When the band of the Zr-Cl stretch of Cl bonded to Zr (one mode per cell) at the reacting site before the step O-ZrCl3* + H2O → O-ZrCl2(OH)* + HCl (earlier: ZrCl4 binds at O-H and loses Cl as HCl) on amorphous InGaZnO4 with 6.9 OH per nm² (1.2 nm² cell) is calculated with rev-vdW-DF2 (remark: not checked against measurements; one small patch, and a learned potential made the glass; other bonds also changed, which the equation doesn't show), the infrared intensity (per cell, field normal to the surface) is 51 km/mol.
When oxygen at a Σ19 [1-10](116) symmetrical tilt grain boundary in body-centered cubic tungsten (interstitial solute, N/A = 3.23 nm⁻²) is calculated with PBEsol + Landauer transport (remark: the same calculation in r2SCAN missed its lab check on pure metals' clean boundaries; the functionals differ widely on the added resistance; may not be converged), the specific resistance added to the clean boundary's is 0.070 fΩ m², the specific resistance is 1.26 fΩ m², the mean electron reflection probability is 54.6 % and the Landauer conductance per area is 0.4348 ×10¹⁵ S/m².
We ran DD-r2SCAN on P incorporated on the O sublattice (P_{O}) in beta-gallia (oxygen site having 3 gallium neighbours, mean distance 1.91 Å, excess of spin-up over spin-down worth 0 μB at charge +3 and 1 μB at charge +2, charge +3 relaxed to a metastable form) (remark: it has rearranged away from the named sites; a lower electronic state was found; one charge is never the lowest (negative U); the host also self-traps holes; such values missed their lab check) and found that its vertical emission energy if radiative (hole capture at charge +2) is 0.87 eV.
When In2O3 in the Ia-3 structure with 1.04% substitution of O by Se (4.8×10²⁰ cm⁻³) (neutral dopants in a periodic supercell, undoped r2SCAN lattice parameters, without SOC) is calculated with LAK on r2SCAN geometries (remark: not checked against measurements), the dopant scattering potential for electrons (rms matrix element times cell volume, between states 0.54 Å⁻¹ apart and 0.99 eV from the band edge) is 13 eV Å³.
We ran DD-PBE0 on HSE06 geometries on the Cl-B pair (Cl_{C}–B_{C}) in 4H-carborundum (4H polytype, charge +1, spin 1/2, on the hexagonal site of C and the quasi-cubic site of C, about Cs symmetry, nucleus: C with 4 Si at 1.88 to 1.89 Å, 4.36 Å from the atom with the most spin, mean of 2 alike) and found that its isotropic ¹³C hyperfine coupling a is 23.5 MHz, its axial ¹³C hyperfine coupling b (A∥ = a + 2b) is 1.34 MHz and its net spin on the atom (in its Voronoi cell) is 0.015 electrons.
We ran DFT-r2SCAN on an O atom (bonded to 4 In; 2.63 Å from the defect) at an O vacancy holding one H (charge -1; as H on metal; the missing O was bonded to 3 In; nearest metals In at 1.8 Å, In at 2.1 Å, In at 2.4 Å, In at 3.4 Å and In at 3.6 Å) in amorphous In-Zn mixed oxide with a molar In-to-Zn ratio of 5:1 (remark: not checked against measurements; a learned potential made the glass; it may ionize in a larger cell; metals trap two of the electrons, and in HSE06 such forms are almost never as stable as charge +1; without the cell's charged background, about 0.2 eV higher per unit of positive charge; with the core hole its sign may differ) and found that its initial-state O 1s binding-energy shift (relative to its element's mean in the defect-free film) is -0.27 eV and its initial-state O 1s binding-energy shift (relative to the same atom without the defect) is 0.04 eV.
We ran BEEF-vdW on rev-vdW-DF2 geometries on an ordered monolayer of the thiol C12H26S (R-SH → RS* + ½ H2, R = dodecyl) on clean Pd(111) single-crystal surface (4.36 molecules/nm², 2 per cell) (remark: this kind of calculation missed its lab check; r2SCAN+rVV10's magnetism here may be an artefact; such changes were mostly too negative) and found that its change in work function on coating is -1.48 eV.
We ran DFT-HSE06 on Fe incorporated on the Si sublattice (Fe_{Si}) in zinc blende Si0.5Ge0.5 [#216] (an ordered alloy, charge -2, spin 2, about Td symmetry, nucleus: Ge with 4 Si at 2.40 Å, 9.09 Å from the atom with the most spin, mean of 12 alike) (remark: the isotropic part lacks core polarization) and found that its isotropic ⁷³Ge hyperfine coupling a is 1.21 MHz and its axial ⁷³Ge hyperfine coupling b (A∥ = a + 2b) is -0.01 MHz.